Simulation summary

With HISS, we obtain for Sn_In with added F near the a-HfO<sub>2</sub>/a-In<sub>2</sub>O<sub>3</sub> interface (6.6 Å into the a-In<sub>2</sub>O<sub>3</sub> from interface 1) (remark: one site in one model; the glass itself may hold the carrier; the passivant doesn't stay bonded at the defect; includes a wider rearrangement of the stack; involves a charge at which the stack's own anions bond to each other; the same calculation in HSE06 missed its lab check) an ε(+2/0) − E<sub>VBM</sub>, a-In<sub>2</sub>O<sub>3</sub> of 2.30 eV.
Calculations on Zn_2 on clean MgO(100) (lowest-energy isomer identified, without surface reaction) with r2SCAN+rVV10 (remark: this method missed its lab check) yield a binding energy per atom relative to isolated adatoms (positive = bound) of 0.05 eV, an E<sub>detach</sub> (one atom to an isolated adatom) of 0.10 eV, an E<sub>f</sub>/atom, referenced to the bulk metal of 1.34 eV and a binding energy per atom relative to free atoms (positive = bound) of 0.35 eV.
Calculations on the gas-phase abstraction Ru(CH3)Cp(CO)2 + NH2 → Ru(CH2)Cp(CO)2 + NH3 with PBE0-D3(BJ)//ωB97X-D3(BJ) (remark: the same calculation in ωB97M-V missed its lab check on transition metals' reaction enthalpies) yield a molar reaction enthalpy Δ<sub>r</sub>H at T = 298 K of -32.3 kJ mol⁻¹.
With DD-RSH-CAM, we obtain for a substitutional N impurity at the Se site in orthorhombic antimony selenide in Pnma, #62 (4c Wyckoff site, 3 Sb neighbors, mean distance 2.87 Å) (remark: this method missed its lab check) a (+/-) level relative to the valence band maximum of 0.37 eV and a (+/-) level's depth below the conduction band minimum of 1.00 eV.
Calculations on a substitutional chlorine impurity (Cl_O) in amorphous In-Ga-Zn-O of composition In:Ga:Zn = 2:1:2 (averaged over sites) with DD-PBE0 (remark: a learned potential made the glass; not checked against measurements; some of the neutral vacancies are shallow in r2SCAN, and may ionise in a larger cell) yield a Fermi level, counted upwards from the conduction band minimum, at which the ion takes two electrons and parts into a neutral O vacancy and a distant ion (charge +1) of 0.19 eV.
With r2SCAN molecular dynamics, we obtain for the recoil ejection of Si from the surface of bare C54-TiSi2(001) (kick 25° from the outward normal at a random open azimuth to the Si atom, which has 4 Si-Ti and 3 Si-Si bonds to the surface and is outermost, 1.57 nm² cell at 0 K) (remark: not checked against measurements; a weaker kick sends it skimming sideways, and might free it in the end; from the kinematics of one elastic head-on hit from behind, so not a sputtering threshold) a minimum He ion energy needed to transfer the threshold recoil energy of 17.7 eV, a minimum Ne ion energy needed to transfer the threshold recoil energy of 7.95 eV, a minimum Ar ion energy needed to transfer the threshold recoil energy of 7.98 eV, a minimum Kr ion energy needed to transfer the threshold recoil energy of 10.3 eV, a minimum Xe ion energy needed to transfer the threshold recoil energy of 13.3 eV and a threshold electron energy for knock-on ejection of 91.0 keV.
With HISS, we obtain for a substitutional fluorine impurity (F_O) in low-density (5.24 g cm⁻³) amorphous InGaZnO<sub>4</sub> (in place of an O atom that had two Ga neighbors at 1.80 and 1.87 Å and one Zn neighbor at 1.95 Å) (remark: a learned potential made the glass; not checked against measurements; one site in one model; may include the glass's own relaxation) a Fermi level, counted upwards from the conduction band minimum, at which the ion takes two electrons and parts into a neutral O vacancy and a distant ion (charge +1) of 0.12 eV.
With PBEsol ΔSCF on HSE06 geometries, we obtain for a Ga atom (bonded to 3 O at 1.86 to 1.98 Å and 1 Zn at 2.39 Å; 1.4 Å from the defect's centre; 0.6 Å into the amorphous InGa3Zn2O8 from the interface) at an O vacancy (charge 0; 0.2 Å into the amorphous InGa3Zn2O8 from the interface) in a stack of Al<sub>2</sub>O<sub>3</sub> on InGa<sub>3</sub>Zn<sub>2</sub>O<sub>8</sub> (both amorphous) (remark: atoms' shifts narrowly missed their lab check; one small model of the interface) a Ga 2p core-level shift relative to the same atom in the defect-free structure of -0.71 eV, a ΔE<sub>B</sub>^initial(Ga 2p) vs. the same atom without the defect of -0.21 eV and a final-state term of ΔE<sub>B</sub>(Ga 2p) relative to the same atom in the defect-free model of -0.50 eV.
With optB88-vdW//rev-vdW-DF2, we obtain for TaBr adsorbed on Al-terminated Al<sub>3</sub>Ta(110) precovered with 17.9 Ta per nm² (slab area 1.4 × 10⁻¹⁴ cm² per cell) (remark: the same calculation in rev-vdW-DF2 missed its lab check on clean surfaces) an E<sub>f</sub> [reference phases: Ta(s), HBr(g), H<sub>2</sub>(g)] of -2.56 eV and an adsorption energy relative to that on the clean surface (positive = destabilized) of -2.19 eV.
With HSE06 (relaxed in HSE06), we obtain for V_O defect in amorphous In-Al oxide, In/Al = 2/1 (remark: a learned potential made the glass; probably too shallow; leaves out levels buried in the valence band; some of its traps are shallow in r2SCAN, and may ionise in a larger cell) a σ(occupied KS defect level) over sites, q = 0 of 0.37 eV.
Calculations on a Zn atom (bonded to 4 O at 1.92 to 2.01 Å) in amorphous oxide of Ga and Zn in the atomic ratio 1:5 (quenched structure 5, no defects) with r2SCAN with semicore states (remark: such values missed their lab check; a learned potential made the glass) yield a ⁶⁷Zn quadrupole coupling C_Q (eQV_zz/h) of 12.4 MHz.
Calculations on the band of the rock of CH2 bonded to C and N (mixed with the rock of CH3 bonded to C; rock of CH3 bonded to N; the higher in wavenumber of 2 such; one mode per cell) at the reacting site before the step N-Hf(NH2)(NEtMe)2* + NH3 → N-Hf(NH2)2(NEtMe)* + HNEtMe (earlier: Hf(NEtMe)4 binds at N-H and loses NEtMe as HNEtMe, then NH3 replaces the grafted group's NEtMe with NH2, releasing HNEtMe) on β-Si<sub>3</sub>N<sub>4</sub>(0001) surface terminated with 6.0 NH<sub>2</sub> and 6.0 NH per nm² (computational cell 1.5 nm² in area) with r2SCAN+rVV10 (remark: not checked against measurements) yield a surface-normal component of the infrared intensity per cell of 0.0 km/mol.